Calculated properties

r²SCAN+U+rVV10 gives the (001) surface of VOCl [Pmmn] (ending in Cl over V, from the bulk band edges) an electron affinity χ of 5.08 eV. r²SCAN+rVV10 gives the (100) face of orthorhombic Sb2Se3 [Pnma, No. 62] (terminated by Se over Sb) a direction-averaged surface stress (tensile positive) of 0.2 N/m.